Computed values

formula & case & theory & remark & out-of-plane IR intensity per cell [km/mol] \\
\hline
bare α-quartz SiO2(0001), closed by siloxane bridges & band of the antisymmetric C-H stretch of CH3 bonded to N (the lower in wavenumber of 2 such; 2 modes per cell) at the reacting site after the step SiMe3(NMe2) → SiMe3* + NMe2*, 1.4 nm² cell & r²SCAN+rVV10 & not checked against measurements; the product may have lower forms & 14 \\